Computed values

When Ga2YN3 in Immm is calculated with PBE (remark: doubtful), the harmonic mean of the directional hole effective masses is 0.303 mₑ.
When LiAg<sub>2</sub> in No. 189 (-3.6% uniaxial strain along [1-100], other dimensions held) is calculated with PBE, the ΔE vs. the undeformed cell is 6.823 meV per atom and the applied uniaxial stress (σ > 0 for tension) is -3.274 GPa.
When ordered Ta<sub>0.5</sub>Nb<sub>0.5</sub>P in No. 44 (Imm2 order with 17% unlike pairs) is calculated with PET-OMat-S+D3(BJ) (machine-learned potential), the mean atomic volume is 15.5 Å³ per atom.
We ran PBE+D3(BJ) on chalcopyrite cadmium tin arsenide in No. 122 and found that its enthalpy of formation is -0.07 eV atom⁻¹. Measurements on it find a formation enthalpy of -60.7 kJ/mol.
We ran r²SCAN+rVV10 on SnSO4 in Pnma and found that its theoretical E<sub>g</sub> (direct) is 4.610 eV.
We ran r2SCAN on BaSrHfSnO6 in F-43m and found that its density is 7.334 g cm⁻³, its mean nearest-neighbour distance is 2.227 Å, its lattice parameter a is 8.242 Å and its mean distance d<sub>avg</sub> of the 6 nearest atoms from the Sn site is 2.054 Å.
We ran PET-OMat-S (machine-learned potential) on an atomically thin sheet of gallium(II) sulfide (+1.2% biaxial strain in its plane) and found that its softest optical mode frequency at q = 0 (negative if unstable) is 67.09 cm⁻¹.
We ran PBEsol on ordered AlP<sub>0.25</sub>As<sub>0.5</sub>Sb<sub>0.25</sub> in No. 160 and found that its theoretical band gap is 0.34 eV.